DFT results

| formula | space group | method | formation energy per atom [eV atom⁻¹] |
|---|---|---|---|
| Ru2 S5 Sr1 | #2 | r2SCAN | -0.92 |
| As1 Ca1 K8 O24 Re1 Sr1 W4 | #1 | HSE06 | -2.19 |
| Mg2Al4ZrSiN8 | Pm | r2SCAN | -1.47 |
| As6 Ba3 Cu2 Mg1 Mn6 Te2 | #44 | r2SCAN | -0.81 |